Co3NiO16P4 [Pm]; r2SCAN+U; B/G 1.16; compressional wave velocity 6.01 km/s; v_t 3.81 km/s; Debye velocity 4.19 km/s; θ_Debye 562 K; glass limit of κ_lat 1.5 W m-1 K-1
Hf2In3Ti3 [Immm]; r²SCAN (remark: metallic, and in good metals electrons carry most of the heat); B/G 1.89; compressional wave velocity 4.46 km/s; v_t 2.49 km/s; Debye velocity 2.77 km/s; θ_Debye 304 K; glass limit of κ_lat 0.71 W m-1 K-1
C4H14F5InN2 [Ibam]; r2SCAN+rVV10; B/G 2.50; compressional wave velocity 4.68 km/s; v_t 2.39 km/s; Debye velocity 2.68 km/s; θ_Debye 394 K; glass limit of κ_lat 1.3 W m-1 K-1
AuCaLaTe3 [Cmcm]; r2SCAN+rVV10; B/G 2.63; compressional wave velocity 3.04 km/s; v_t 1.53 km/s; Debye velocity 1.71 km/s; θ_Debye 163 K; glass limit of κ_lat 0.35 W m-1 K-1
Co2MoRu [P4/mmm]; r²SCAN (remark: metallic, and in good metals electrons carry most of the heat); B/G 1.67; compressional wave velocity 6.16 km/s; v_t 3.56 km/s; Debye velocity 3.95 km/s; θ_Debye 506 K; glass limit of κ_lat 1.4 W m-1 K-1
VMoRh6 [P-6m2]; r²SCAN (remark: metallic, and in good metals electrons carry most of the heat); B/G 2.00; compressional wave velocity 6.45 km/s; v_t 3.53 km/s; Debye velocity 3.94 km/s; θ_Debye 490 K; glass limit of κ_lat 1.3 W m-1 K-1
FeO10P2Ti2 [P21/c]; r2SCAN+U; B/G 2.12; compressional wave velocity 6.76 km/s; v_t 3.64 km/s; Debye velocity 4.06 km/s; θ_Debye 533 K; glass limit of κ_lat 1.5 W m-1 K-1
Ti2AgSn [P4/mmm]; r²SCAN (remark: metallic, and in good metals electrons carry most of the heat); B/G 1.81; compressional wave velocity 5.17 km/s; v_t 2.92 km/s; Debye velocity 3.24 km/s; θ_Debye 367 K; glass limit of κ_lat 0.88 W m-1 K-1
SrHfBi2 [R-3m]; r2SCAN+rVV10 (remark: metallic, and in good metals electrons carry most of the heat); B/G 1.70; compressional wave velocity 3.23 km/s; v_t 1.86 km/s; Debye velocity 2.06 km/s; θ_Debye 195 K; glass limit of κ_lat 0.39 W m-1 K-1
C2NS2Sc6 [C2/m]; r²SCAN (remark: metallic, and in good metals electrons carry most of the heat); B/G 1.37; compressional wave velocity 8.16 km/s; v_t 4.96 km/s; Debye velocity 5.48 km/s; θ_Debye 652 K; glass limit of κ_lat 1.6 W m-1 K-1
NaBaPdH3 [P63/mmc]; r²SCAN; B/G 2.84; compressional wave velocity 3.48 km/s; v_t 1.71 km/s; Debye velocity 1.92 km/s; θ_Debye 226 K; glass limit of κ_lat 0.60 W m-1 K-1
LaSn5 [Immm]; r²SCAN (remark: metallic, and in good metals electrons carry most of the heat); B/G 2.09; compressional wave velocity 3.57 km/s; v_t 1.93 km/s; Debye velocity 2.15 km/s; θ_Debye 210 K; glass limit of κ_lat 0.44 W m-1 K-1
K8O6Pu [R-3]; r2SCAN+rVV10 (remark: metallic, and in good metals electrons carry most of the heat); B/G 3.13; compressional wave velocity 3.01 km/s; v_t 1.42 km/s; Debye velocity 1.60 km/s; θ_Debye 164 K; glass limit of κ_lat 0.39 W m-1 K-1
In4Mg3Sn4 [C2/m]; r²SCAN (remark: metallic, and in good metals electrons carry most of the heat); B/G 2.78; compressional wave velocity 3.35 km/s; v_t 1.65 km/s; Debye velocity 1.86 km/s; θ_Debye 188 K; glass limit of κ_lat 0.43 W m-1 K-1
MnGe2O6 [C2/c]; r2SCAN+U; B/G 1.80; compressional wave velocity 6.56 km/s; v_t 3.70 km/s; Debye velocity 4.12 km/s; θ_Debye 536 K; glass limit of κ_lat 1.5 W m-1 K-1
AuNi6Sc12 [Im-3]; r²SCAN (remark: metallic, and in good metals electrons carry most of the heat); B/G 2.95; compressional wave velocity 4.87 km/s; v_t 2.36 km/s; Debye velocity 2.65 km/s; θ_Debye 297 K; glass limit of κ_lat 0.76 W m-1 K-1
C2H3O7PU [P21/c]; r2SCAN+rVV10; B/G 1.61; compressional wave velocity 3.97 km/s; v_t 2.32 km/s; Debye velocity 2.57 km/s; θ_Debye 339 K; glass limit of κ_lat 0.94 W m-1 K-1
Bi3FO14Se5 [P21]; r²SCAN; B/G 1.54; compressional wave velocity 3.20 km/s; v_t 1.89 km/s; Debye velocity 2.09 km/s; θ_Debye 245 K; glass limit of κ_lat 0.60 W m-1 K-1
Y2PtSi3 [Fmmm]; r²SCAN (remark: metallic, and in good metals electrons carry most of the heat); B/G 1.58; compressional wave velocity 5.77 km/s; v_t 3.38 km/s; Debye velocity 3.75 km/s; θ_Debye 415 K; glass limit of κ_lat 0.96 W m-1 K-1
IrRhZn6 [Pmm2]; r²SCAN (remark: metallic, and in good metals electrons carry most of the heat); B/G 3.31; compressional wave velocity 4.48 km/s; v_t 2.08 km/s; Debye velocity 2.34 km/s; θ_Debye 292 K; glass limit of κ_lat 0.84 W m-1 K-1
BaCoNb2O8 [P-1]; r2SCAN+U; B/G 1.46; compressional wave velocity 4.27 km/s; v_t 2.56 km/s; Debye velocity 2.83 km/s; θ_Debye 344 K; glass limit of κ_lat 0.87 W m-1 K-1
C14 Co3SiW2; r²SCAN (remark: metallic, and in good metals electrons carry most of the heat); B/G 1.81; compressional wave velocity 6.39 km/s; v_t 3.61 km/s; Debye velocity 4.01 km/s; θ_Debye 524 K; glass limit of κ_lat 1.5 W m-1 K-1
Cr2Ni6Pt [C2/m]; r²SCAN (remark: metallic, and in good metals electrons carry most of the heat); B/G 2.05; compressional wave velocity 5.60 km/s; v_t 3.05 km/s; Debye velocity 3.40 km/s; θ_Debye 448 K; glass limit of κ_lat 1.3 W m-1 K-1
La4Mg [I4/mmm]; r²SCAN (remark: metallic, and in good metals electrons carry most of the heat); B/G 1.43; compressional wave velocity 3.12 km/s; v_t 1.88 km/s; Debye velocity 2.08 km/s; θ_Debye 188 K; glass limit of κ_lat 0.35 W m-1 K-1
AuMgSr [P-62m]; r²SCAN (remark: metallic, and in good metals electrons carry most of the heat); B/G 2.87; compressional wave velocity 3.15 km/s; v_t 1.54 km/s; Debye velocity 1.72 km/s; θ_Debye 172 K; glass limit of κ_lat 0.39 W m-1 K-1
Al2Pd3Ti [P4/mmm]; r²SCAN (remark: metallic, and in good metals electrons carry most of the heat); B/G 3.04; compressional wave velocity 5.49 km/s; v_t 2.63 km/s; Debye velocity 2.96 km/s; θ_Debye 359 K; glass limit of κ_lat 1.0 W m-1 K-1
AlFe2Zr2 [Immm]; r²SCAN (remark: metallic, and in good metals electrons carry most of the heat); B/G 2.13; compressional wave velocity 5.49 km/s; v_t 2.95 km/s; Debye velocity 3.30 km/s; θ_Debye 383 K; glass limit of κ_lat 0.97 W m-1 K-1
GaPt6Y [P4/mmm]; r²SCAN (remark: metallic, and in good metals electrons carry most of the heat); B/G 3.21; compressional wave velocity 4.14 km/s; v_t 1.94 km/s; Debye velocity 2.18 km/s; θ_Debye 258 K; glass limit of κ_lat 0.70 W m-1 K-1
ScHfRu [Amm2]; r²SCAN (remark: metallic, and in good metals electrons carry most of the heat); B/G 1.78; compressional wave velocity 4.71 km/s; v_t 2.67 km/s; Debye velocity 2.97 km/s; θ_Debye 333 K; glass limit of κ_lat 0.79 W m-1 K-1
Ba5CaMg6 [Immm]; r²SCAN (remark: metallic, and in good metals electrons carry most of the heat); B/G 1.72; compressional wave velocity 3.22 km/s; v_t 1.84 km/s; Debye velocity 2.05 km/s; θ_Debye 178 K; glass limit of κ_lat 0.33 W m-1 K-1
Cr3NiB2 [Fmm2]; r²SCAN (remark: metallic, and in good metals electrons carry most of the heat); B/G 1.45; compressional wave velocity 8.07 km/s; v_t 4.84 km/s; Debye velocity 5.35 km/s; θ_Debye 759 K; glass limit of κ_lat 2.2 W m-1 K-1
HfInTe2 [P-3m1]; r2SCAN+rVV10 (remark: metallic, and in good metals electrons carry most of the heat); B/G 1.88; compressional wave velocity 2.90 km/s; v_t 1.62 km/s; Debye velocity 1.80 km/s; θ_Debye 174 K; glass limit of κ_lat 0.36 W m-1 K-1